HSE06 on r²SCAN geometries run on amorphous InGaZnO4 generated with a cooling rate of 3 K/ps, O atom (bonded to 2 Ga and 2 Zn; to 2 Ga and 1 Zn without the defect; 3.68 Å from the defect) at interstitial H (charge -1; as a hydroxyl; nearest metals Ga at 2.4 Å, Zn at 2.5 Å, Zn at 2.6 Å, In at 2.7 Å and In at 2.8 Å) (remark: such values missed their lab check; a learned potential made the glass; metals trap two of the electrons, and in HSE06 such forms are almost never as stable as charge +1; includes a lasting rearrangement of the glass) finished: quadrupole coupling C_Q of ¹⁷O = 3.08 MHz